- TbRh3B [Pm-3m]: r²SCAN unscreened plasma energy of free electrons 3.69 eV, lowest plasmon 7.76 eV, sunlight absorbed by an opaque piece 48 %, daylight through a 10 nm film 16 %, mean interband ε2 from 800 to 2500 nm 14
- intermetallic RhCu₅Al₆ [Cmmm, #65]: r²SCAN unscreened plasma energy of free electrons 5.17 eV, least unscreened plasma energy over polarisations 4.79 eV, lowest plasmon 16.93 eV, plasmonic quality −ε1/ε2 at 633 nm 0.09, sunlight absorbed by an opaque piece 35 %, daylight through a 10 nm film 15 %
- palladium copper germanide Pd₆Cu₂Ge [C2/m, #12]: r²SCAN unscreened plasma energy of free electrons 4.23 eV, least unscreened plasma energy over polarisations 3.67 eV, plasmonic quality −ε1/ε2 at 633 nm 0.63, sunlight absorbed by an opaque piece 32 %, daylight through a 10 nm film 25 %, width of hyperbolic range 0.00 eV
- intermetallic Hf₃Mo₂Pd [Cmmm, #65]: r²SCAN unscreened plasma energy of free electrons 5.13 eV, least unscreened plasma energy over polarisations 4.64 eV, lowest plasmon 13.19 eV, plasmonic quality −ε1/ε2 at 633 nm 0.15, sunlight absorbed by an opaque piece 38 %, daylight through a 10 nm film 25 %
- intermetallic Au₂RhIn [P4/mmm, #123]: r²SCAN unscreened plasma energy of free electrons 4.91 eV, least unscreened plasma energy over polarisations 2.72 eV, plasmonic quality −ε1/ε2 at 633 nm 0.01, sunlight absorbed by an opaque piece 44 %, daylight through a 10 nm film 31 %, width of hyperbolic range 0.07 eV
- zinc scandium telluride ZnScTe [R3̄m, #166]: r²SCAN+rVV10 unscreened plasma energy of free electrons 1.90 eV, least unscreened plasma energy over polarisations 0.43 eV, lowest plasmon 0.56 eV, width of clear window above plasmon 0.11 eV, sunlight absorbed by an opaque piece 63 %, daylight through a 10 nm film 40 %
- silver oxide Ag₃O [P2₁/m, #11]: r²SCAN unscreened plasma energy of free electrons 3.31 eV, least unscreened plasma energy over polarisations 2.03 eV, sunlight absorbed by an opaque piece 60 %, daylight through a 10 nm film 43 %, width of hyperbolic range 0.38 eV, mean interband ε2 from 800 to 2500 nm 8.7
- hafnium zinc germanide Hf₂ZnGe₂ [C2/m, #12]: r²SCAN unscreened plasma energy of free electrons 2.39 eV, least unscreened plasma energy over polarisations 2.02 eV, lowest plasmon 17.70 eV, sunlight absorbed by an opaque piece 45 %, daylight through a 10 nm film 21 %, width of hyperbolic range 0.00 eV
- intermetallic TbCu₂In [Fm3̄m, #225]: r²SCAN unscreened plasma energy of free electrons 4.94 eV, lowest plasmon 13.34 eV, sunlight absorbed by an opaque piece 45 %, daylight through a 10 nm film 26 %, mean interband ε2 from 800 to 2500 nm 22
- intermetallic Sr₂Mg₂Al₁₅ [R3̄m, #166]: r²SCAN unscreened plasma energy of free electrons 5.02 eV, least unscreened plasma energy over polarisations 4.74 eV, lowest plasmon 13.68 eV, plasmonic quality −ε1/ε2 at 633 nm 0.91, sunlight absorbed by an opaque piece 20 %, daylight through a 10 nm film 12 %
- Sr3Ga2Sn4 [C2/m]: r²SCAN unscreened plasma energy of free electrons 1.66 eV, least unscreened plasma energy over polarisations 0.95 eV, lowest plasmon 12.10 eV, sunlight absorbed by an opaque piece 48 %, daylight through a 10 nm film 19 %, width of hyperbolic range 0.00 eV
- TaAgAu2 [P4/mmm]: r²SCAN unscreened plasma energy of free electrons 6.56 eV, least unscreened plasma energy over polarisations 5.46 eV, lowest plasmon 11.58 eV, plasmonic quality −ε1/ε2 at 633 nm 0.69, sunlight absorbed by an opaque piece 33 %, daylight through a 10 nm film 33 %
- Cu₂GeTe₂Se [Imm2, #44]: r²SCAN+rVV10 unscreened plasma energy of free electrons 1.83 eV, least unscreened plasma energy over polarisations 1.57 eV, lowest plasmon 16.57 eV, sunlight absorbed by an opaque piece 65 %, daylight through a 10 nm film 56 %, width of hyperbolic range 0.00 eV
- intermetallic Hf₃Rh₂Pd₂ [C2/m, #12]: r²SCAN unscreened plasma energy of free electrons 3.29 eV, least unscreened plasma energy over polarisations 2.97 eV, lowest plasmon 11.80 eV, sunlight absorbed by an opaque piece 47 %, daylight through a 10 nm film 25 %, width of hyperbolic range 0.00 eV
- strontium indium oxide Sr₄InO₅ [I4, #79]: r²SCAN unscreened plasma energy of free electrons 1.80 eV, least unscreened plasma energy over polarisations 0.62 eV, lowest plasmon 1.50 eV, interband onset 3.01 eV, width of clear window above plasmon 1.51 eV, sunlight absorbed by an opaque piece 79 %
- LaLuNi2Al4 [Amm2]: r²SCAN unscreened plasma energy of free electrons 3.59 eV, least unscreened plasma energy over polarisations 2.81 eV, lowest plasmon 14.38 eV, sunlight absorbed by an opaque piece 43 %, daylight through a 10 nm film 22 %, width of hyperbolic range 0.00 eV